First-principles data

With r2SCAN+SOC, we obtain for a C(Sn) center in diamond cubic Sn (1 in every 32 substituted) (remark: doubtful: it includes the strain energy of another functional's geometry) a substitution energy E_sub of 3.1 eV.
Calculations on a S(P) center in ZnPd5P (P4/mmm) (1 in every 4 substituted) with PBEsol yield a density of states N(E) averaged over approximately EF ± 0.4 eV of 0.414 states/eV per atom.